Simulation summary

When In2Ga3As2Bi3 (space group Imm2) is calculated with r2SCAN, the volumetric mass density is 6.615 g/cm3, the mean NN distance is 2.667 Å, the lattice constant a is 4.404 Å, the length of lattice vector b is 4.415 Å, the c-axis lattice parameter is 31.39 Å and the average distance from the Bi site to its 4 nearest neighbors is 2.773 Å.
When trigonal Ga2Al4P5As (space group P3m1, No. 156) is calculated with r2SCAN+D3(BJ), the directional harmonic mean hole mass ⟨1/m_h*⟩⁻¹ is 0.372 mₑ.
We ran TM on B1 InSb and found that its density of states within about 0.2 eV of the Fermi energy is 0.611 states/eV per atom and its average electron speed at the Fermi level is 9.893 10⁵ m/s.
We ran sX-LDA on cubic ZrTa3 (space group Fm-3m, No. 225) (on the lattice of TiTa3) and found that its theoretical energy gap is 0.0 eV.